Formula & Case & Functional & Remark & Result \\
\hline
0.25 ML O(hcp)/Ru(0001)-(2×2) & P atom (bonded to 3 O and C) of intact adsorbed BuPO3H2, adsorbed at a surface density of 0.57 × 10¹⁴ per cm² & r2SCAN ΔSCF on r2SCAN+rVV10 geometries & its lab check passed, but had no case like this & binding energy of the P 2p3/2 photoemission line (zero at the Fermi level, calibrated using one measured line) 133.43 eV \\
silanol-terminated SiO2 (α-cristobalite, (101) face) with 4.9 single ≡Si–OH sites per nm² & P atom (in C4H12N2P; bonded to 2 N, and to O of the surface) of the adsorbed product of the step O-H* + P(NMe2)3 → O-P(NMe2)2* + HNMe2, adsorbed at a surface density of 0.61 × 10¹⁴ per cm² & r2SCAN ΔSCF on r2SCAN+rVV10 geometries & its lab check passed, but had no case like this; the product may have lower forms & P 2p3/2 binding energy (referenced to the vacuum level of the adsorbate-free surface, calibrated to one measured line) 137.80 eV \\